Simulation summary

copper(II) chloride (P4/mmm) by PBE+D4 => formation energy -0.33 eV per atom [experiment: CuCl2 (C2/m): formation enthalpy = -220.1 kJ/mol (298 K)]
Zn3Al2Ge3N8 (Cmm2) by LDA (remark: doubtful: it includes the strain energy of another functional's geometry) => formation energy -0.67 eV per atom